| Compound | Symmetry | System | Theory | Remark | Result |
|---|---|---|---|---|---|
| CdIn2Se3S | R-3m, No. 166 | - | r2SCAN+rVV10 | - | crystal density 5.70 g/cm^3; ΔE vs. competing phases 8 meV/atom; cohesive energy E_c 3.28 eV per atom |
| LiY9C6 | P-31m, No. 162 | - | DFT-r2SCAN | - | magnetization M 0.00 μ_B/atom |
| NdVO3 | Pnma | (111) surface | DFT-r2SCAN | may be polar | surface energy γ 1.61 J/m² |
| NiV3O6 | R-3 | - | DFT-r2SCAN | - | average volume per atom 9.8 Å³/atom |
| MgFeIr2 | Fm-3m, No. 225 | - | DFT-r2SCAN | - | site magnetic moment (max.) 3.42 Bohr magnetons; spontaneous magnetization 0.88 T; magnitude of the spin polarization at the Fermi level 52 %; E(lowest non-FM order) − E(FM) 33 meV per magnetic atom |
| GdHf16V(CN2)9N18 | Cm | - | DFT-r2SCAN | - | shear modulus 32 GPa; Young's modulus of elasticity 90 GPa |
| Ti3VO6(10-14) surface | R-3, No. 148 | - | DFT-r2SCAN | - | surface energy γ 1.31 J/m² |
| Ca4Y2GeSe5 | C2/m | - | DFT-HSE06 | - | calculated electronic band gap 0.70 eV |
| Hg2GeO4 | Fddd, No. 70 | Cu at an interstitial site (Cu_i) | DFT-r2SCAN | - | volume occupied by a single inserted Cu atom 12.7 Å^3; change in the cell's net magnetic moment due to a single copper interstitial 0.00 Bohr magnetons |
| Ba4B11O20F(110) surface | Cmc21, No. 36 | - | DFT-r2SCAN | - | surface energy γ 0.76 J/m² |
| matlockite-type PbBrF(001) surface | - | - | r2SCAN+rVV10 | - | ionization potential (IP) 7.44 eV |
| Ba4CuZn3Si19(13-41) surface | R3c, No. 161 | - | DFT-r2SCAN | - | surface energy γ 0.96 J/m² |
| YTi5Pt5AuSnGe5 | Pmm2, No. 25 | - | DFT-r2SCAN | - | crystal density 9.78 g/cm^3; ΔE vs. competing phases 73 meV/atom; cohesive energy E_c 5.46 eV per atom |
| B33 HfNi(010) surface | Cmcm, No. 63 | - | the study of adsorption in HSE06 (starting from r2SCAN's structures) | - | H adsorption energy (HSE06) -0.93 eV; S adsorption energy (HSE06) -2.97 eV; hydrogen adsorption energy minus sulfur adsorption energy with the HSE06 hybrid functional 2.04 eV |
| Y3Pt2Ge3 | Cmcm, No. 63 | - | DFT-r2SCAN | - | calculated electronic band gap 0.00 eV |
| NbReO6 | P21, No. 4 | - | DFT-HSE06 | - | calculated direct gap E_g^dir 2.99 eV; bandgap calculated with spin–orbit coupling (SOC) 2.70 eV |
| Al4Ge3O12 | C2/c, No. 15 | - | HSE06 with spin-orbit coupling where it matters, at 300 K | - | n-type DOS effective mass m_d* at the HSE06 level 0.41 mₑ |
| Hg3(BF4)AsS | P3m1, No. 156 | - | r2SCAN+rVV10 | - | crystal density 6.99 g/cm^3; ΔE vs. competing phases -72 meV/atom; cohesive energy E_c 3.48 eV per atom |
| Sc7O6N2 | Fm-3m, No. 225 | - | DFT-r2SCAN | - | magnetization M 0.00 μ_B/atom |
| Al4SiC4(001) surface | I-42m, No. 121 | - | DFT-r2SCAN | - | surface energy γ 2.13 J/m² |
| Cs2PbO3 | Cmcm, No. 63 | - | HSEsol | - | heat of formation -1.21 eV per atom |
| Zr2Si | I4/mcm | (111) surface | DFT-r2SCAN | - | surface energy γ 2.20 J/m² |
| KBa3MgTa3N8 | P21/c, No. 14 | - | DFT-r2SCAN | - | shear modulus 34 GPa; Young's modulus of elasticity 90 GPa |
| NaLi5Ga8Sb2Te12 | P1, No. 1 | - | DFT-r2SCAN | - | crystal density 4.68 g/cm^3; ΔE vs. competing phases 16 meV/atom; cohesive energy E_c 2.94 eV per atom |